DFT results

formula & system & method & remark & result \\
\hline
bare W(100) & one impact of a neutral 15 eV He atom, incident along the normal, on a line that passes 1.21 Å from W at the top and 1.58 Å from W at the top, slab at 0 K, depths below the host's highest atom, negative above it & r2SCAN molecular dynamics & one trajectory, not a mean & gain in potential energy (at 94.7 fs) 2.56 eV \\
aqueous cleavage of the Si-O bond of Si(OH)3-OSO2OH (a cluster model of SiO2 in sulfuric acid) by OH⁻ & with 3 extra explicit water molecules and 1 M etchant, via an associative route & ωB97M-V/SMD//B3LYP-D4 & this method missed its lab check & Gibbs energy of the reactant complex relative to the separated reactants (25 °C) -138.0 kJ/mol; Gibbs energy of the first transition state relative to the separated reactants (Si-O forms, 25 °C) -101.7 kJ/mol; Gibbs energy of the intermediate relative to the separated reactants (adduct, 25 °C) -111.0 kJ/mol; Gibbs energy of the second transition state relative to the separated reactants (Si-O breaks and 2 H transfers, 25 °C) -98.2 kJ/mol; Gibbs energy of the product complex relative to the separated reactants (25 °C) -145.2 kJ/mol \\